{"compound": "CoCu3Sc4", "space_group": "P4/mmm", "system": "under biaxial strain of -1.2% in the (001) plane", "method": "HSE06", "remark": "doubtful", "maximum local spin moment [μ_B]": 1.528}
{"compound": "FeHf2Mn3", "space_group": "R-3m", "method": "PET-OMat-S (machine-learned potential)", "remark": "without LO-TO splitting", "ω_max(Γ) [cm^-1]": 317}
{"compound": "MnSb2Ti", "space_group": "P-3m1", "system": "at the lattice parameters of MnHfSb2", "method": "HSE06", "polycrystalline shear wave velocity [km/s]": 2.397, "θD^el [K]": 273.1}
{"compound": "GeHg2PSb3Sn", "space_group": "P1", "method": "PBEsol", "near-Fermi-level density of states (DOS, window half-width ≈ 0.2 eV) [states/eV per atom]": 0.059}
{"compound": "Ge5SnTe6", "space_group": "P2/m", "method": "LDA", "remark": "doubtful: it includes the strain energy of another functional's geometry", "formation energy per atom [eV atom⁻¹]": -0.11}
{"compound": "Al2CoNbRu2", "space_group": "Pmma", "method": "HSE06", "net spin moment [μ_B/atom]": 0.07}
{"compound": "InPS3", "space_group": "Immm", "method": "PBEsol", "volume per atom [A^3/atom]": 22.6}
{"compound": "BaO8TiV2", "space_group": "P-3m1", "method": "r2SCAN", "CBM effective mass [m₀]": 1.09}
{"compound": "TeS2", "space_group": "P41212", "method": "r2SCAN", "volume per atom [A^3/atom]": 27.8}
{"compound": "ordered MnAl1.5Ga1.5", "space_group": "C222", "system": "(001)-plane biaxial strain: +2.4%, cell clamped out of plane", "method": "PBEsol+DMFT", "max. long-lived d moment (PM state) [μ_B]": 2.053, "highest instantaneous on-site magnetic moment of the d electrons [μ_B]": 2.645}
{"compound": "Sn2Si2CGe3", "space_group": "Cmm2", "method": "r2SCAN", "unit cell dimension a [Å]": 7.699, "unit-cell parameter b [Å]": 7.891, "lattice constant c [Å]": 5.603, "ρ [g/cm3]": 5.108, "mean NN distance [Å]": 2.234}
{"compound": "Lu2Pd3Si4Zn", "space_group": "P-4m2", "method": "r2SCAN", "wavenumber of the lowest-lying optical phonon at the Brillouin zone centre (negative if imaginary) [cm^-1]": 67.53}